With DFT-HSE06, we obtain for platinum at the gallium position in GaAs (charge +1, spin 1, about Cs symmetry, nucleus: As with 4 Ga at 2.45 to 2.46 Å, 6.2 Å from the atom with the most spin, mean of 2 alike, the lower in isotropic coupling's size of 2 such) (remark: the ground state is unsure; sensitive to the k-mesh; the isotropic part lacks core polarization; in a test radical the isotropic part was over 25% off the all-electron value) a smallest-magnitude principal value of the ⁷⁵As hyperfine tensor of 4.28 MHz, an intermediate-magnitude principal value of the ⁷⁵As hyperfine tensor of 4.77 MHz and a ⁷⁵As principal hyperfine coupling constant of largest magnitude of 26.7 MHz.
With DFT-HSE06, we obtain for a carbon–arsenic defect pair (C_{i}–As_{C}) in C (space group Fd-3m, No. 227) (charge +2, spin 1/2, about Cs symmetry, nucleus: As with 4 C at 1.78 to 1.82 Å, part of the defect, 2.35 Å from the atom with the most spin) (remark: the isotropic part lacks core polarization; in a test radical the isotropic part was over 25% off the all-electron value) a smallest-magnitude principal value of the ⁷⁵As hyperfine tensor of -36.3 MHz, an intermediate-magnitude principal value of the ⁷⁵As hyperfine tensor of -40.2 MHz and a ⁷⁵As principal hyperfine coupling constant of largest magnitude of -51.2 MHz.